Computed values

CdZn2STeSe in Cm, no. 8; DFT-HSE06; energy of mixing ΔE_mix (reference states: CdZn2STe2 and CdZn2SSe2, both in space group P3m1) 6.658 meV/atom